Simulation summary

Compound; Method; Remark; Result
Hf-Si-Zr-O glass (cation ratio Hf:Si:Zr = 64:22:14); r2SCAN+rVV10; a learned potential made the glass; density ρ 7.30 g/cc
silicon tantalum zirconium oxide glass (Si0.44Ta0.32Zr0.24O2.16); r2SCAN+rVV10; a learned potential made the glass; "Cahill minimum lattice thermal conductivity at 300 K 0.85 W/m-K; high-temperature limit of the Cahill-Pohl minimum thermal conductivity 0.92 W/m-K; longitudinal sound speed cL 4.52 km/s; transverse sound velocity vt 2.60 km/s"